Simulation summary

* amorphous Si3N4, surface groups: 4.3 NH2/nm² + 4.3 NH/nm², reaction Ru(dmbd)(CO)3 → RuC9H10O3(NH2)* (in which the surface's Si-N bond parts, with what it took from the surface in brackets; Ru(dmbd)(CO)3 = tricarbonyl(2,3-dimethylbutadiene)ruthenium), in-plane cell area 1.16 nm²: r2SCAN+rVV10 (remark: its edge-sharing tetrahedra may be unusually reactive; one patch of a glass that a learned potential made; the slab has a lower form) final-state (FS) bond length of the new O–Si bond 1.68 angstrom, final-state (FS) bond length of the new C–N bond 1.33 angstrom